Simulation summary

With r2SCAN with half a core hole, we obtain for an O atom (of a hydroxyl; neighbours Ga at 1.88 Å (which has 4 O), Zn at 2.17 Å (4 O); H at 0.972 Å; 0.97 Å from the defect) at interstitial H (charge +1; as a hydroxyl; nearest metals Ga at 2.4 Å, Zn at 2.7 Å, Zn at 2.9 Å, Zn at 2.9 Å and Ga at 3.1 Å) in amorphous InGaZnO4 of low density (5.24 g/cm³) (1 eV broadening, energy scale calibrated to ZnO's measured peak) (remark: such values missed their lab check; a learned potential made the glass) a photon energy at which the O K-edge absorption cross section first reaches 0.25 Mb of 533.99 eV, a centroid energy of the O K-edge absorption spectrum between 528 and 548 eV of 539.99 eV and an energy of the sole O K-edge XANES peak of 537.5 eV.